First-principles data

Crystal, System, Method, "avg. Rh-F bond length, deposit–substrate [Å]"
fcc Rh(110) with one adsorbed F atom per cell, 123 Å² surface cell, r2SCAN, 2.11